First-principles data

PBEsol on r²SCAN geometries predicts that Mn solute in NiAl (Pm3̄m) (rich conditions defined by equilibrium with the elemental solids or by vacancy formation energies falling to zero, other intermetallic or compound phases disregarded) (remark: the same calculation in r2SCAN missed its lab check; this route is in doubt) has an activation energy for Ni-vacancy-mediated diffusion at equilibrium under Ni-rich conditions, referenced to the most stable site of 5.11 eV and an equilibrium activation energy Q for diffusion via Ni vacancies in the Al-rich limit, measured from its lowest-energy site of 2.64 eV. RPBE on r²SCAN geometries predicts that Mo solute in NiSi (Pnma) (rich conditions defined by equilibrium with the elemental solids or by vacancy formation energies falling to zero, other intermetallic or compound phases disregarded) (remark: the same calculation in r2SCAN missed its lab check) has an activation energy for Ni-vacancy-mediated diffusion at equilibrium under Ni-rich conditions, referenced to the most stable site of 3.74 eV and an equilibrium activation energy Q for diffusion via Ni vacancies in the Si-rich limit, measured from its lowest-energy site of 2.82 eV.